Computed values

Calculations on wurtzite BN (-2.25% (0001) biaxial strain, out-of-plane dimension fixed) with PBE yield an avg. NN distance rNN of 1.536 angstrom, a shortest center-to-vertex distance in the B coordination polyhedron of 1.536 angstrom and a distance from B to its farthest first-shell neighbor of 1.578 angstrom.